Computed values

SnGeO4 (space group Cmmm) / SevenNet-l3i5 (machine-learned potential) / shear modulus (Hill average): 100.6 GPa / Young's modulus (Hill average): 256.6 GPa
Zn5Ga (space group P-6m2) / LDA / density of states within about 0.4 eV of the Fermi level: 0.270 states/eV per atom
rhombohedral BN, free-standing 2D crystal, number of layers: 2 / MS2 / hole mass (harmonic mean over directions): 1.429 m_e
scandium indium nitride Sc3In2N5 (space group R-3m), neutral scandium-site vacancy (V_Sc) (site 1 of 2), supercell size: 30 atoms / PBE / mean outward shift of the defect site's first shell of neighbours: 0.165 Å / largest shift of a host atom: 0.176 Å
intermetallic NiCuAl (space group Cm), (0 1 0) surface plane, 5.5-Å-thick slab / PBE / surface energy: 1.6 J/m²
B20 NiSi, neutral silicon-site vacancy (V_Si), 32-atom host supercell, Si-rich regime / r2SCAN / formation energy: -0.9 eV
niobium phosphide NbP (space group I4_1md), neutral niobium interstitial (Nb_i), 36-atom host supercell, P-rich regime / PET-OMat-S (machine-learned potential) / formation energy: 6.7 eV
scandium indium nitride ScInN2 (space group P3m1), (11-20) surface plane, 3.5-Å-thick slab / PW91 (remark: doubtful: it includes the strain energy of another functional's geometry) / surface energy: 1.3 J/m²